Calculated properties

| compound | symmetry | system | method | computed band gap [eV] | experimental value |
|---|---|---|---|---|---|
| ZnHgSTe | No. 156 | - | HSE06+D3(BJ) | 0.60 | - |
| Mg4ZnCd2O7 | Cm | - | PBE | 1.13 | - |
| In3P2Sb | I-4m2 | (100) surface, 4.4 Å film | PBEsol | 0.99 | - |
| Ge₂BiSbTe₅ | No. 8 | - | HSE06 | 0.16 | - |
| CaCdBr₄ | No. 12 | - | HSEsol | 4.14 | - |
| LaY5Ta2O14 | C2/m | - | HSE06@PBE | 5.47 | - |
| LaAgO2 | R-3m | - | HSE06@PBE | 4.27 | - |
| tungsten(IV) sulfide | No. 194 | - | GLLB-SC | 1.36 | band gap 1.4 eV (bulk, indirect) |